{"compound": "BaAu2O4", "space_group": "I4_1/a, No. 88", "method": "DFT-PBE", "remark": "doubtful: it includes the strain energy of another functional's geometry", "formation energy [eV/atom]": -1.1}
{"compound": "LaYAl2O6", "space_group": "I-42m, No. 121", "method": "DFT (LDA)", "remark": "doubtful: it includes the strain energy of another functional's geometry", "formation energy [eV/atom]": -3.7}
{"compound": "Sr2GdAu5S6", "space_group": "C2/m, No. 12", "method": "PBE+U", "formation energy [eV/atom]": -1.1}
{"compound": "Cs2Sn2Cl3Br3", "space_group": "P4mm, No. 99", "method": "DFT-PBE", "formation energy [eV/atom]": -1.4}
{"compound": "NbW7", "space_group": "Im-3m", "method": "MACE-MPA-0 (machine-learned potential)", "formation energy [eV/atom]": 0.0}
{"compound": "AuPdIn", "space_group": "P63/mmc", "method": "DFT-PBE", "remark": "doubtful: it includes the strain energy of another functional's geometry", "formation energy [eV/atom]": -0.3}
{"compound": "Ge2Sn2S3Se", "space_group": "Pm, No. 6", "method": "DFT (LDA)", "remark": "doubtful: it includes the strain energy of another functional's geometry", "formation energy [eV/atom]": -0.4}
{"compound": "V2Se3S", "system": "sheet", "method": "PW91", "remark": "doubtful: it includes the strain energy of another functional's geometry", "formation energy [eV/atom]": -0.8}